Simulation summary

- Cr3Mo5 in Im-3m: HSE06 DOS near E_F (about ±0.2 eV) 0.288 states/eV per atom